DFT results

polar orthorhombic (Pca21) Hf0.5Zr0.5O2 with Si on 6.25% of the cation sites, (111) film at 0% biaxial strain, one quasi-random Hf15Zr15Si2O64 cell, uniform polarization reversal through the tetragonal structure by DFT (PBEsol) (remark: the same calculation in r2SCAN+rVV10 missed its lab check; the tetragonal structure is distorted; real films switch at far lower fields) → intrinsic coercive field from max. dE/dP along the path, forward switching 25.3 MV/cm, intrinsic coercive field from the maximum slope of the switching path, backward 8.7 MV/cm
titanium-doped ZrO2 in the polar Pca2_1 phase, Ti on 6.25% of cation sites, (111) epitaxial film, biaxial strain of +2%, alloy modelled by one Zr30Ti2O64 SQS, spatially uniform switching by oxygen transit through the metal planes, via Pbcm by r2SCAN meta-GGA (remark: the same calculation in r2SCAN+rVV10 missed its lab check; real films switch at far lower fields) → intrinsic coercive field from max. dE/dP along the path, forward switching 13.6 MV/cm, intrinsic coercive field from the maximum slope of the switching path, backward 14.5 MV/cm
Al/Nb co-substituted Pca2₁ HfO2 (Al on 6.25% of cation sites, Nb on 6.25% of cation sites), zero pressure, single Hf28Al2Nb2O64 SQS realization, uniform (no nucleation or domain walls) switching via Pbcm with through-plane O displacement past the cations by DFT-LDA (remark: the same calculation in r2SCAN+rVV10 missed its lab check; real films switch at far lower fields) → intrinsic coercive field from max. dE/dP along the path, forward switching 16.6 MV/cm, intrinsic coercive field from the maximum slope of the switching path, backward 15.9 MV/cm
B4-type GaN with 16.7% of its cation sites occupied by Sc, columnar dopant ordering along the c axis, free of stress, Ga40Sc8N48 per cell, coherent 180° polarization switching through the hexagonal layered form by r2SCAN meta-GGA (remark: the same calculation in r2SCAN+rVV10 missed its lab check; real films switch at far lower fields) → intrinsic coercive field from max. dE/dP along the path, forward switching 34.3 MV/cm, intrinsic coercive field from the maximum slope of the switching path, backward 34.4 MV/cm
orthorhombic (oIII, Pca2_1) HfO2 with 1.56% of its oxygen sites left vacant without charge compensation, (001) film at -2% biaxial strain, Hf32O63 cell, uniform polarization reversal with the polar and spacer layers swapping roles by r2SCAN meta-GGA (remark: the same calculation in r2SCAN+rVV10 missed its lab check; real films switch at far lower fields) → intrinsic coercive field from max. dE/dP along the path, forward switching 20.2 MV/cm, intrinsic coercive field from the maximum slope of the switching path, backward 18.3 MV/cm
germanium-doped ZrO2 in the polar Pca2_1 phase, Ge on 6.25% of cation sites, (111) film with εxx = εyy = 0% in the film plane, one Zr30Ge2O64 SQS supercell, all polar units switched together via the tetragonal phase by DFT-LDA (remark: the same calculation in r2SCAN+rVV10 missed its lab check; real films switch at far lower fields) → intrinsic coercive field from max. dE/dP along the path, forward switching 11.7 MV/cm, intrinsic coercive field from the maximum slope of the switching path, backward 10.2 MV/cm
HfO2 (polar orthorhombic, Pca2_1) co-doped with Y on 6.25% and Si on 3.12% of cation sites, with charge-compensating vacancies on 1.56% of the O sublattice, stress-free, one SQS (Hf29Y2SiO63), homogeneous switching, polar layers become spacers and spacers become polar by r2SCAN+rVV10 (remark: this method missed its lab check; includes an atom's hop to another site; another path to the same state is lower; real films switch at far lower fields) → intrinsic coercive field from max. dE/dP along the path, forward switching 17.2 MV/cm, intrinsic coercive field from the maximum slope of the switching path, backward 12.3 MV/cm
titanium-doped HfO2 in the polar Pca2_1 phase, Ti on 18.8% of cation sites, zero pressure, single Hf26Ti6O64 SQS realization, uniform (no nucleation or domain walls) switching via Pbcm with through-plane O displacement past the cations by DFT (PBEsol) (remark: the same calculation in r2SCAN+rVV10 missed its lab check; real films switch at far lower fields) → intrinsic coercive field from max. dE/dP along the path, forward switching 14.9 MV/cm, intrinsic coercive field from the maximum slope of the switching path, backward 14.9 MV/cm
Y/Ta co-substituted Pca2₁ Hf0.5Zr0.5O2 (Y on 6.25% of cation sites, Ta on 6.25% of cation sites), stress-free, one SQS (Hf14Zr14Y2Ta2O64), homogeneous switching, polar layers become spacers and spacers become polar by r2SCAN meta-GGA (remark: the same calculation in r2SCAN+rVV10 missed its lab check; another path to the same state is lower; real films switch at far lower fields) → intrinsic coercive field from max. dE/dP along the path, forward switching 11.2 MV/cm, intrinsic coercive field from the maximum slope of the switching path, backward 11.7 MV/cm
scandium-doped Hf0.5Zr0.5O2 in the polar Pca2_1 phase, Sc on 6.25% of cation sites with compensating V_O on 1.56% of O sites, (001) film with εxx = εyy = -1% in the film plane, one Hf15Zr15Sc2O63 SQS supercell, all polar units switched together via the tetragonal phase by DFT (PBEsol) (remark: the same calculation in r2SCAN+rVV10 missed its lab check; real films switch at far lower fields) → intrinsic coercive field from max. dE/dP along the path, forward switching 11.1 MV/cm, intrinsic coercive field from the maximum slope of the switching path, backward 10.5 MV/cm
germanium-doped Hf0.5Zr0.5O2 in the polar Pca2_1 phase, Ge on 6.25% of cation sites, (001) film, -1% biaxial strain, Hf15Zr15Ge2O64 SQS cell, homogeneous polarization switching with polar and spacer layers interchanged by r2SCAN meta-GGA (remark: the same calculation in r2SCAN+rVV10 missed its lab check; real films switch at far lower fields) → intrinsic coercive field from max. dE/dP along the path, forward switching 10.1 MV/cm, intrinsic coercive field from the maximum slope of the switching path, backward 9.4 MV/cm
iron-doped Hf0.5Zr0.5O2 in the polar Pca2_1 phase, Fe on 6.25% of cation sites with compensating V_O on 1.56% of O sites, unstressed, one Hf15Zr15Fe2O63 SQS, uniform polarization inversion, polar → tetragonal → reversed polar by DFT (PBEsol) (remark: the same calculation in r2SCAN+rVV10 missed its lab check; the tetragonal structure is distorted; real films switch at far lower fields) → intrinsic coercive field from max. dE/dP along the path, forward switching 11.5 MV/cm, intrinsic coercive field from the maximum slope of the switching path, backward 10.6 MV/cm